Calculated properties

PdIn3 (space group Cmcm) | GGA-PBEsol | V/N: 23.0 Å3/atom
Ag2Ga2SSe3 (space group C2) | HISS | V/N: 23.9 Å3/atom
La2YScO6 (space group P-6m2) | r²SCAN+D3(BJ)-ATM | V/N: 19.6 Å3/atom
ordered Ba0.25Sr0.75O (space group Pm-3m), at 2 GPa | rigid-ion Morse (force field) | V/N: 17.6 Å3/atom